Computed values

1. Sc4Sb2AsTe (space group P2/m): r2SCAN electrons per atom (filled shells, Sc 3d) 1.8, band centre from the Fermi level (filled shells, Sc 3d) -2.78 eV, electrons per atom (filled shells, Sb 5s) 1.6, band centre from the Fermi level (filled shells, Sb 5s) -9.78 eV, electrons per atom (filled shells, Sb 5p) 4.0, band centre from the Fermi level (filled shells, Sb 5p) -2.88 eV